[DFT-PBEsol] ScZrN2 (R-3m): (ρλ)_avg over directions = 10.25 10⁻¹⁶ Ω m², basal-plane ρλ = 10.22 10⁻¹⁶ Ω m², ρλ product along [001] = 10.30 10⁻¹⁶ Ω m², Poisson's ratio νH in the Hill approximation = 0.207, polycrystalline longitudinal sound velocity = 8.912 km/s, vt (polycrystal) = 5.419 km/s
[DFT-PBEsol] Rh3Cu2In (P4/mmm), on the lattice of Rh3Zn2In: (ρλ)_avg over directions = 9.342 10⁻¹⁶ Ω m², basal-plane ρλ = 8.767 10⁻¹⁶ Ω m², ρλ product along [001] = 10.75 10⁻¹⁶ Ω m²